PBE run on (111) Ge surface, 10.0-Å-thick slab passivated with hydrogen finished: distance between the film's outermost nuclei other than H = 7.353 Å, shortest distance between two atoms other than H = 2.479 Å
PBEsol run on (110) Si surface, 3.8-Å-thick slab passivated with hydrogen finished: distance between the film's outermost nuclei other than H = 1.893 Å, shortest distance between two atoms other than H = 2.342 Å